First-principles data

PBEsol run on WZ indium phosphide, Mo_In center, site fraction 1/18 finished: net spin magnetisation per cell = 1 μ_B, maximum atom-resolved spin moment = 0.541 μ_B
PBEsol run on SrZrGe2O7 [C2], Al_Ge center, site fraction 1/6 finished: net spin magnetisation per cell = 1 μ_B, maximum atom-resolved spin moment = 0.303 μ_B
HSE06 run on SrAlSiN3 [P2_1], neutral Si_Al center, 48-atom host supercell (remark: doubtful) finished: net spin magnetisation per cell = 0.000 μ_B, maximum atom-resolved spin moment = 0.000 μ_B
r²SCAN+D3(BJ) run on CsVS2O8 [P-3], neutral Li_i center, 36-atom host supercell finished: net spin magnetisation per cell = 7 μ_B, maximum atom-resolved spin moment = 1.916 μ_B
PBEsol run on CaHBr2 [P-1], Te substituting for Br (site 2 of 2), 1 in 16 (remark: doubtful: the cell isn't fully relaxed) finished: net spin magnetisation per cell = 1 μ_B, maximum atom-resolved spin moment = 0.587 μ_B
LDA run on O1-nickel dioxide [P-3m1], Cd_Ni center, doped with 16.7% cadmium finished: net spin magnetisation per cell = 2 μ_B, maximum atom-resolved spin moment = 0.276 μ_B
rVV10 run on Ga5Al3TeSe7 [P3m1], Sb substituting for Se (site 4 of 7), 3.57% Sb (remark: doubtful: the moment doesn't fit the electron count, so bands are partly filled on this k-mesh) finished: net spin magnetisation per cell = 0.623 μ_B, maximum atom-resolved spin moment = 0.057 μ_B
MGGAC run on In4Al2P3As3 [P3m1], Si_Al center (site 1 of 2), site fraction 1/8 (remark: doubtful: the moment doesn't fit the electron count, so bands are partly filled on this k-mesh) finished: net spin magnetisation per cell = 0.753 μ_B, maximum atom-resolved spin moment = 0.120 μ_B
r²SCAN+D3(BJ)-ATM run on YScInN3 [P4/nmm], neutral N vacancy (next to 1 In and 5 Y), 48-atom cell (remark: doubtful: the moment doesn't fit the electron count, so bands are partly filled on this k-mesh) finished: net spin magnetisation per cell = 0.556 μ_B, maximum atom-resolved spin moment = 0.027 μ_B
PBEsol run on ordered NaBr0.25I0.75 [Pm-3m], S_I center, site fraction 1/12 finished: net spin magnetisation per cell = 1 μ_B, maximum atom-resolved spin moment = 0.603 μ_B
r²SCAN+D3(BJ) run on CuI2O6 [P2_1/m], neutral Vac_O center (site 3 of 4), 36-atom host supercell finished: net spin magnetisation per cell = 4 μ_B, maximum atom-resolved spin moment = 0.708 μ_B
r²SCAN+rVV10 run on melilite-type strontium magnesium disilicate, Rb_Sr center, site fraction 1/8 finished: net spin magnetisation per cell = 1 μ_B, maximum atom-resolved spin moment = 0.103 μ_B
PBEsol run on MgAl2O4 [Cmcm], Zn substituting for Al, 1 in 20 finished: net spin magnetisation per cell = 0.999 μ_B, maximum atom-resolved spin moment = 0.233 μ_B
r²SCAN run on magnesium metasilicate ilmenite, Fe_Si center, doped with 25% iron (remark: doubtful: the run may have ended in a false, metastable or unconverged electronic or spin state) finished: net spin magnetisation per cell = 4 μ_B, maximum atom-resolved spin moment = 3.363 μ_B
r²SCAN run on Sr2CaI6, neutral Vac_I center (next to 3 Sr) in a sheet, 45-atom host supercell finished: net spin magnetisation per cell = 1 μ_B, maximum atom-resolved spin moment = 0.072 μ_B
r²SCAN run on zinc gallate [I4_1/amd], Pd_Ga center, site fraction 1/8 finished: net spin magnetisation per cell = 0.999 μ_B, maximum atom-resolved spin moment = 0.602 μ_B